Compound & Symmetry & System & Theory & Remark & γ_surf [J m-2] \\
\hline
LiVCl6 & R-3 & (01-15) surface & r2SCAN+rVV10 & may be polar & 0.25 \\